With DFT (PBEsol), we obtain for ordered K0.5Na2.5Sb in P3m1 a mean electron mass of 0.07 m_e.

Calculations on Al2Cu3 (001) in C2/m (4.3 Å thick film) with EAM (force field) yield a surface energy of 1.54 J/m2.

With DFT (PBE), we obtain for a (001) film of ScSe (about 8 Å thick) a calculated band gap of 0.00 eV.

Calculations on a Ge_Te^× center in Ge4SSe2Te in Pm (32-atom supercell, referenced to the pure elements) with rVV10 yield a defect formation energy of 1.47 eV.

With DFT (PBE), we obtain for the (10-10) surface of MgIn5 in P-62m (5.0 Å film) (remark: doubtful: the k-mesh, or the interpolation on it, may be too coarse) a density of states within about 0.2 eV of the Fermi level of 0.729 states/eV per atom.

Calculations on AlAsIn2Sb2 (11-20) in P3m1 (6.6 Å thick film) with DFT (PBE) yield an electron affinity of 4.41 eV.

Calculations on AlB6N7 in R3 with DFT (r2SCAN) yield a calculated widest gap near the Fermi level of 4.453 eV and a calculated gap between filled and empty levels of 4.453 eV.

Calculations on alpha-cristobalite silica in P41212 with DFT (PBE) yield a lattice constant a of 5.075 Å, a lattice constant c of 7.075 Å, a density of 2.190 g/cm³, a mean distance to the nearest neighbour of 1.636 Å and a shortest distance between two atoms of 1.636 Å. Experimentally, SiO2 (P41212) has a = 4.971, c = 6.928 Å (α-cristobalite) and a density of 2.3 g/cm³ (cristobalite, tetragonal).

Calculations on a sheet of tetragonal BiOCl in P4/nmm (2 layers) with PBE+D4 yield a calculated smallest direct gap of 3.197 eV. As measured, bulk BiOCl (P4/nmm) has a smallest direct gap of 3.5 eV (298 K, optical absorption).

With PET-MAD-S 1.6 (machine-learned potential), we obtain for the (010) surface of CdAl2SnSb4 in Cm (6.7 Å film) a surface energy of 0.55 J/m2.

With DFT (PBEsol), we obtain for the (001) face of nickel (Ni) (15.6 Å thick film) a density of states within about 0.2 eV of the Fermi level of 1.639 states/eV per atom, a spin polarisation near the Fermi level of -80.19 % and a largest spin moment on one atom of 0.777 μB.

Calculations on As2Fe2K in I4/mmm with DFT (PBEsol) yield a net moment of 0.29 μB/atom.

With DFT-LDA, we obtain for a sheet of TlGaTeS in R3m (1 layer) a work function of 4.76 eV.

With DFT-LDA, we obtain for a free-standing 2D crystal of bulk Janus 3R-MoSSe (N = 2 layers) (remark: doubtful) an electron affinity of 4.95 eV.

With rev-vdW-DF2, we obtain for an Al_Ge center in BrGePPb in Pmn21 (dopant: Al, 12.5%) a lattice constant a of 3.853 Å, a lattice constant b of 11.52 Å, a lattice constant c of 4.582 Å, a mean distance from the doped site to its 3 nearest neighbours of 2.397 Å and a change in volume per atom of -0.398 %.

Calculations on zinc-blende titanium carbide (110) (8.3 Å thick film) with DFT (PBEsol) yield an ionization energy of 3.46 eV.

Calculations on a free-standing 2D crystal of GaInSSe in R3m (number of layers: 1) with PBE+D3 yield a calculated band gap of 1.25 eV.

With PBE+D3(BJ), we obtain for a Va_P^× center (site 1 of 2) in B3P2Sb in P3m1 (24-atom simulation cell) a net spin moment of the cell of 1 μB and a largest spin moment on one atom of 0.838 μB.

Calculations on a Va_O^× center (6-fold site) in BaO6PbZr2 in Amm2 (30-atom simulation cell) with DFT (PBEsol) yield a calculated widest gap near the Fermi level of 2.704 eV.

Calculations on Bi substituting for Sn (site 3 of 3) in Sn3Ge2SiN8 in Pm (1 in 9) with DFT (r2SCAN) yield a net spin moment of the cell of 1 μB and a largest spin moment on one atom of 0.244 μB.

With DFT (PBE), we obtain for GeSi5 (11-20) in P3m1 (H-passivated thin film, t = 5.9 Å) a calculated smallest direct gap of 1.506 eV.

With DFT (PBEsol), we obtain for ordered InSb0.75As0.25 in P-43m (remark: doubtful) a highest zone-centre vibration of the computed cell of 189.9 cm⁻¹.

Calculations on a neutral Pd vacancy in Cs2PdI6 in Fm-3m (36-atom cell) with DFT (PBE) yield a largest spin moment on one atom of 0.000 μB.

With MS2, we obtain for a free-standing 2D crystal of rhombohedral boron nitride (N = 4 layers) (remark: doubtful) an electron affinity of 1.41 eV. Measurements on BN (cubic, F-43m) find an electron affinity of -0.3 eV.

Calculations on a Ni_Si^× center in nickel disilicide (NiSi2) in I4/mcm (biaxially strained by +0.8% in the (001) plane, cell of 24 atoms) with DFT (PBE) yield a density of states within about 0.4 eV of the Fermi level of 0.332 states/eV per atom.

With DFT (r2SCAN), we obtain for Mo3W4 (110) in I4/mmm (6.7 Å thick film) a mean distance to the nearest neighbour of 2.671 Å, a distance between the film's outermost nuclei of 4.367 Å and a shortest distance between two atoms of 2.655 Å.

Calculations on a free-standing 2D crystal of BrIPb in R3m (N = 3 layers) with DFT-LDA (remark: doubtful) yield an electron affinity of 3.90 eV.

With DFT (PBE), we obtain for Mo2Ni2W (100) in C2/m (7.9 Å thick film) a mean distance to the nearest neighbour of 2.559 Å, a distance between the film's outermost nuclei of 6.576 Å and a shortest distance between two atoms of 2.547 Å.

Calculations on Pd7Se2 (010) in P21/c (5.3 Å thick film) with DFT (PBEsol) yield a work function of 4.76 eV.

With PBE+D3(BJ), we obtain for a Li_i^× center in α-tin monoxide in P4/nmm (biaxially strained by -0.75% in the (001) plane, cell of 32 atoms) a density of states within about 0.4 eV of the Fermi level of 0.067 states/eV per atom.

With LAK, we obtain for PbS2Sn (10-10) in R-3m (4.8 Å thick film) an electron affinity of 3.79 eV.

Calculations on TaW (100) in Cmmm (8.0 Å thick film) with DFT (PBEsol) yield a work function of 4.10 eV.